a rearranged form of amorphous InGaZnO4 with OH, after adsorbing 1.7 HF per nm², 1.16 nm² cell by r2SCAN+rVV10 (remark: a rebuilt layer, which a real surface needn't reach; from a provisional projection; one patch of a glass that a learned potential made) -> mean ICOHP of the intact back bonds to O before the modification (surface Ga bonded to 1 F of the added atoms) -6.09 eV, mean ICOHP of the intact back bonds to O after the modification (surface Ga bonded to 1 F of the added atoms) -5.32 eV
(101) surface of α-cristobalite SiO2 with 4.9 fluorine atoms per square nanometer, etch step (*O)2SiF2 + FNO(g) → (*O)SiF3 + *ONO (FNO breaking the Si-O back bond; once the site has reacted with 1 HF), 1.63 nm² cell by HSE06-D3(BJ)//r2SCAN+rVV10 -> calculated gap of the thin slab with its surface states (before the step) 8.18 eV, highest occupied level of the slab (before the step, relative to vacuum) -10.2 eV, lowest unoccupied level of the slab (before the step, relative to vacuum) -2.02 eV, calculated gap of the thin slab with its surface states (with the products adsorbed) 4.87 eV